Simulation summary

- alpha-NaHg, (0 0 1) facet, 5.3 Å thick film: DFT (PBE) average nearest-neighbor distance 3.154 Å, slab thickness between the outermost nuclei 3.378 Å, minimum distance between any two atoms 3.045 Å
- wolframite NiWO4, (0 0 1) facet, 9.8 Å thick film: DFT (PBEsol) average nearest-neighbor distance 1.855 Å, slab thickness between the outermost nuclei 9.046 Å, minimum distance between any two atoms 1.777 Å
- TiMoSi2 (P-6m2), (0 1 0) facet, 4.4 Å thick film: DFT (PBEsol) average nearest-neighbor distance 2.485 Å, slab thickness between the outermost nuclei 2.684 Å, minimum distance between any two atoms 2.339 Å
- Sc2GeHfO7 (Cm), (0 1 0) facet, 8.8 Å thick film: DFT (r2SCAN) average nearest-neighbor distance 1.876 Å, slab thickness between the outermost nuclei 7.928 Å, minimum distance between any two atoms 1.728 Å